Simulation summary

- bilayer of GaSe-type Ga2SeTe (Se-Ga-Ga-Te from the bottom) on SnSe2 sliding from AbC AbbA to AbC BccB stacking, sites lettered from the bottom, anions in capitals, strained to a common lattice: optB86b-vdW (remark: not checked against measurements; rough, as the gap is nearly or fully closed) change in the potential step ΔV = V(vacuum above) − V(vacuum below) 38.0 mV, switchable 2D polarisation (half the magnitude of the change in vertical dipole per unit area) 0.168 pC/m
- a bilayer of GaSe-type Ga2SSe (Se-Ga-Ga-S from the bottom) on GaSe-type Ga2SSe (S-Ga-Ga-Se from the bottom) sliding from AbbA BccB to AbbA CaaC stacking, sites lettered from the bottom, anions in capitals: HSE06-D3(BJ) on r²SCAN+rVV10 geometries (remark: not checked against measurements) change in the potential step ΔV = V(vacuum above) − V(vacuum below) 31.5 mV, switchable 2D polarisation (half the magnitude of the change in vertical dipole per unit area) 0.139 pC/m
- a bilayer of GaSe-type Ga2SeTe (Se-Ga-Ga-Te from the bottom) on ZrSe2 sliding from AbC AccA to AbC BaaB stacking, sites lettered from the bottom, anions in capitals, strained to a common lattice: rev-vdW-DF2 (remark: not checked against measurements; rough, as the gap is nearly or fully closed) change in the potential step ΔV = V(vacuum above) − V(vacuum below) -40.9 mV, switchable 2D polarisation (half the magnitude of the change in vertical dipole per unit area) 0.181 pC/m